Computed values

r2SCAN+rVV10//rev-vdW-DF2 gives H* on Ru(10-15) with 3.0 pre-adsorbed O* per nm² (lateral cell area: 1.35 nm²) (remark: the same calculation in rev-vdW-DF2 missed its lab check on clean surfaces) a formation energy referenced to gas-phase H<sub>2</sub> of -0.67 eV and a change in adsorbate binding energy from the clean surface (positive = weakened, negative = strengthened) of 0.08 eV.
optB88-vdW//rev-vdW-DF2 predicts that the reaction CF4* → CF3* + F* on Ir(100) (remark: not checked against measurements) has a reaction energy with each species adsorbed separately of -0.49 eV.
r2SCAN+rVV10 predicts that SrZrO<sub>3</sub> perovskite, Sr site shared with 1 Bi and 1 K per 8 formula units (most stable configuration found, fully relaxed cell, P1 symmetry) (remark: not checked against measurements; functionals give different space groups) has a mean Sr–X distance (X = bonded atom) of 2.670 Å, a shortest Sr bond length of 2.490 Å, an effective co-ordination number of strontium of 7.9, a maximum deviation of strontium from its ideal crystallographic position of 0.25 Å, a mean Bi–X distance (X = bonded atom) of 2.415 Å and a shortest Bi bond length of 2.318 Å.
LAK on r2SCAN geometries gives an O atom (bonded to 1 In and 2 Zn at 1.84 to 2.09 Å) in amorphous indium-zinc oxide (1:1 In:Zn) (quenched structure 5, no defects) (remark: such values missed their lab check; a learned potential made the glass) a ¹⁷O quadrupole coupling constant (C_Q) of 4.71 MHz.
DFT (r2SCAN) gives a Ga atom (bonded to 4 O; 3.60 Å from the defect) at an O vacancy (charge +2; the missing O was bonded to 1 In and 2 Ga; nearest metals Ga at 2.1 Å, Ga at 2.4 Å, In at 2.5 Å, Ga at 3.6 Å and Ga at 3.6 Å) in amorphous indium-gallium oxide (1:5 In:Ga) (remark: such values missed their lab check; a learned potential made the glass; includes a lasting rearrangement of the glass) a ⁷¹Ga QCC (C_Q) of -20.6 MHz and an EFG asymmetry parameter η of 0.53.
r2SCAN+rVV10 gives the surface obtained by adsorbing 10.9 HF per nm² on the bare (001) face of anatase TiO<sub>2</sub> (A = 1.28 nm² per surface cell) (remark: a rebuilt layer, which a real surface needn't reach; the starting surface has a lower form) a HOMO level of the slab's upper half relative to vacuum of -8.55 eV and a CBM of the slab's upper half vs. vacuum of -5.97 eV.
DFT (LDA) gives polar orthorhombic (Pca21) ZrO2 with La on 6.25% of the cation sites, Sc on 6.25% of the cation sites and compensating vacancies on 3.12% of the O sites (stress-free, one quasi-random Zr28La2Sc2O62 cell) (remark: not checked against measurements; a more distorted form of the stress-free polar phase is lower) a unit-cell parameter a of 5.223 Å, a unit-cell dimension along the b axis of 5.041 Å and a c-axis length of 5.088 Å.
r2SCAN on HSE06 geometries gives a complex of N replacing O and Hf replacing Al in α-Al<sub>2</sub>O<sub>3</sub> (charge -1, spin 1/2, about C1 symmetry, nucleus: Hf with 1 N at 2.05 Å and 5 O at 2.06 to 2.21 Å, part of the defect and with the most spin) (remark: hardly checked against measurements for such a metal; the orbital term is left out, and may be large; the isotropic part lacks core polarization) an A<sub>iso</sub>(¹⁷⁷Hf) of -46.5 MHz and a ¹⁷⁷Hf anisotropic hyperfine parameter b (A∥ = a + 2b) of -16.4 MHz.
DFT (r2SCAN) predicts that an O atom (bonded to 2 Ga and 1 Zn; 2.57 Å from the defect) at an O vacancy with one H 3.9 Å away (charge -1; as H on metal; the missing O was bonded to 1 In, 2 Ga and 1 Zn; the metals nearest to the vacant site are Zn at 1.5 Å, Ga at 1.8 Å, Ga at 2.1 Å, Zn at 2.6 Å and In at 3.6 Å) in amorphous In-Ga-Zn oxide (In:Ga:Zn = 2:3:1) (remark: such values missed their lab check; a learned potential made the glass; metals trap two of the electrons, and in HSE06 such forms are almost never as stable as charge +1; the sign means little, as η is near 1) has a ¹⁷O quadrupole coupling constant (C_Q) of 3.16 MHz and an EFG asymmetry parameter η of 1.
harmonic transition-state theory on r2SCAN+rVV10//rev-vdW-DF2 gives the reaction SiH2Cl2* → SiHCl2* + H* on Si-terminated tetragonal WSi2(112) precovered with 14.5 F per nm² (1.24 nm² cell) (remark: the same calculation in rev-vdW-DF2 missed its lab check on clean surfaces' barriers; the surface itself rearranges; the layer rearranges into a lower form than its reference; the layer has a lower arrangement that the search missed; counts from the reactant's rearranged layer; may include a further rebuilding of the surface) a log10 of the forward rate coefficient in s⁻¹ at 200 °C of 1.7, a log10 of the forward rate coefficient in s⁻¹ at 300 °C of 3.5 and a log10 of the forward rate coefficient in s⁻¹ at 400 °C of 4.7.
RPBE//rev-vdW-DF2 gives CF<sub>4</sub>* dissociation to CF<sub>3</sub>* + F* at the (110) surface of tungsten (remark: not checked against measurements) a reaction energy with each species adsorbed separately of -1.00 eV.
DFT (r2SCAN) gives an In atom (bonded to 6 O; 3.50 Å from the defect) at an O vacancy holding two H (charge +2; as one H on metal and a hydroxyl; the missing O was bonded to 2 In and 2 Ga; nearest metals Ga at 1.8 Å, In at 2.4 Å, Ga at 2.4 Å, In at 2.4 Å and Ga at 3.4 Å) in amorphous In-Ga oxide (In:Ga = 3:1) (remark: not checked against measurements; a learned potential made the glass; without the cell's charged background, about 0.2 eV higher per unit of positive charge; with the core hole its sign may differ) an initial-state ΔBE(In 1s) vs. the In mean in the defect-free film of -0.44 eV and an In 1s binding energy shift without final-state effects, relative to the same atom in the absence of the defect of -0.05 eV.
ωB97M-V//r2SCAN+rVV10 gives the etch reaction MgF2(s) + iPrOH(g) → MgF(OiPr)(g) + HF(g) of MgF<sub>2</sub> bulk phase (P42/mnm) (remark: only r2SCAN+rVV10 has a lab check's verdict) an overall reaction energy per atom removed of 4.82 eV.
RPBE//r2SCAN+rVV10 gives the reaction 1/2 Cl2(g) → Cl(surface) on initially bare β-Si3N4(10-10), after adsorbing 6.0 Cl per nm² (1.32 nm² cell) (remark: not checked against measurements; a rebuilt layer, which a real surface needn't reach) an average reaction energy from 4.5 per nm² to this coverage of -0.50 eV.
PBE0-D3(BJ)/SMD//B3LYP-D4 gives Si–N bond cleavage in Si(NHSiH<sub>3</sub>)(OH)<sub>2</sub>-NHSiH<sub>3</sub> (a silicon nitride cluster model) by OH⁻ with N(CH<sub>3</sub>)<sub>4</sub>⁺ in aqueous solution (associative mechanism, 3 additional explicit waters, preformed etchant complex at 1 mol/L) (remark: this method missed its lab check) a Gibbs free energy of the reactant complex relative to the separated reactants at 25 °C of -20.4 kJ mol⁻¹, a first transition-state free energy referenced to the reactants at infinite separation (silicon–oxygen bond formation, 25 °C) of 40.2 kJ mol⁻¹, a ΔG(INT1, adduct) at 25 °C relative to separated reactants of 13.4 kJ mol⁻¹, a free energy of the hydrogen-transfer transition state TS2 with respect to the isolated reactants at 25 °C of 39.4 kJ mol⁻¹, a second-intermediate free energy referenced to the free reactants (adduct, 25 °C) of 35.1 kJ mol⁻¹ and a relative Gibbs energy of the post-reaction complex (25 °C, separated reactants as zero) of -38.2 kJ mol⁻¹.
r2SCAN with HSE06 band edges gives Ar at an interstitial site in 3C-GaP (remark: the carriers may be the host's own; a lower state may be missing) a (2+/0) level relative to the valence band maximum of 0.67 eV and a (2+/0) level's depth below the conduction band minimum of 1.59 eV.
RPBE ΔSCF on r2SCAN+rVV10 geometries predicts that an N atom (in F2HN, which has no bond to the surface; bonded to H and 2 F; donating an H bond to N) of reacted NF3 (split into F2HN (with H from the slab, with no bond to the surface) and F (on Ti)) on TiN(111), with a full layer of NH in the places of the next N (coverage 1.08 per nm²) (remark: its lab check passed, but had no case like this; an idealized termination; other products may be lower; a charge-transfer final state, so the main line may lie higher) has a N 1s binding energy (referenced to the Fermi level, calibrated to one measured line) of 402.23 eV and a ΔBE(N 1s) vs. the substrate peak of 5.01 eV.
HISS predicts that interstitial F in amorphous Ga-Zn-O with an Ga/Zn atomic ratio of 5/1 (at a site where it rests at charge -1 as a fluoride ion, with F bonded to Ga at 2.09 Å, Ga at 2.10 Å, Ga at 2.23 Å, Ga at 2.30 Å, Fermi level at the conduction band minimum, against ½F2) (remark: a learned potential made the glass; not checked against measurements; one site in one model) has an energy required to form the defect in charge state -1 of -4.14 eV.
DD-RSH-CAM predicts that W at an interstitial site in α-MoO<sub>3</sub> (remark: a lower state may be missing; spin-orbit coupling matters here, and is left out; less sure for a partly filled d or f shell; a less sure level; this method missed its lab check) has a (2+/0) level relative to the valence band maximum of 3.64 eV and a (2+/0) level's depth below the conduction band minimum of 1.01 eV.
DFT-PBEsol predicts that the band of the torsion of OH bonded to Si (one mode per cell) at the reacting site after the step B-O-H* + HfCl4 → B-O-HfCl3* + HCl (earlier: BCl3 binds at O-H and loses Cl as HCl, then H2O replaces the grafted group's Cl with OH, releasing HCl (twice)) on α-cristobalite SiO<sub>2</sub>(101) slab bearing 4.9 single silanols (≡Si-OH) per square nanometer of surface (A<sub>cell</sub> = 1.6 nm²) (remark: such values missed their lab check in r2SCAN+rVV10; the product may have lower forms) has a ν̃_harm of 823 cm⁻¹.
optB88-vdW//rev-vdW-DF2 gives CHCCHCHCC* dissociation to CCCHCHCC* + H* at the (100) surface of rhodium (remark: not checked against measurements) a reaction energy with each species adsorbed separately of 0.17 eV.
ωB97M-V/C-PCM//B3LYP-D4 with no outer waters predicts that aqueous complex formation ([Ge(H<sub>2</sub>O)<sub>4</sub>]^2+ + C<sub>2</sub>H<sub>4</sub>NO<sub>2</sub>^- = [Ge(C<sub>2</sub>H<sub>5</sub>NO<sub>2</sub>)(OH)(H<sub>2</sub>O)]^+ + 2 H<sub>2</sub>O) (ligand, in any protonation state: glycinate) (remark: the same calculation in ωB97M-V/SMD missed its lab check) has a binding constant expressed as log10 K at 25 °C of 35.1.
hybrid DFT (HSE06) gives Mo at an interstitial site in zircon (ZrSiO<sub>4</sub>) (remark: a lower state may be missing; less sure for a partly filled d or f shell; an unsure finite-size correction; the host's gap may be too narrow; this method missed its lab check) a (6+/5+) level relative to the valence band maximum of 0.48 eV and a (6+/5+) level's depth below the conduction band minimum of 5.97 eV.
rev-vdW-DF2 on r2SCAN+rVV10 geometries gives the reaction Zr-O + H2S → Zr-SH + H-O of one molecule with one Zr-O bond in ZrO<sub>2</sub> with an amorphous structure (representative scissile bond of 2.18 Å, attacked Zr center 7-fold coordinated by O, departing O 3-fold by Zr, angled 102° and 103° from that bond) (remark: the same calculation in r2SCAN+rVV10 missed its lab check on reaction energies; a learned potential made the glass; other bonds change too; the search is unsure in glasses with a metal; the attacked bond doesn't fully break) an E(product) − E(empty glass) − E(free molecule) of 1.69 eV.